Calculated properties

With DFT-r2SCAN, we obtain for hexagonal TbRhSn (P-62m, #189) a formation energy of -1.0 eV atom⁻¹.